RPBE//rev-vdW-DF2 run on NO adsorbed on Al/Cu-terminated θ-CuAl2(101) (remark: the same calculation in rev-vdW-DF2 missed its lab check) finished: adsorption energy, with more negative values meaning stronger binding = -2.15 eV, energy of formation from NH3(g), H2O(g) and H2(g) = 1.94 eV
rev-vdW-DF2 run on Ir(hfac)(CO)2 adsorbed on Ir(211) precovered with 7.7 CO per nm², 1.82 nm² cell, hfac: hexafluoroacetylacetonate (remark: this method missed its lab check on clean surfaces; it may split as it lands) finished: adsorption energy, with more negative values meaning stronger binding = -1.40 eV
ωB97M-V//r2SCAN+rVV10 run on Hf(NMe2)4 adsorbed on diamond(111), with one H on each top C atom, not dissociated, surface concentration 1.14E14 cm-2 (remark: not checked against measurements) finished: Ead (negative values indicate attraction to the surface) = -0.90 eV
optB88-vdW//rev-vdW-DF2 run on CH3 adsorbed on Si-terminated tetragonal MoSi2(112) precovered with 5.6 I per nm², 1.24 nm² cell (remark: the same calculation in rev-vdW-DF2 missed its lab check on clean surfaces; the surface itself rearranges; the search may have missed a lower arrangement of the layer) finished: adsorption energy, with more negative values meaning stronger binding = -2.03 eV, change in adsorption energy relative to the clean surface (positive = weaker binding) = 0.79 eV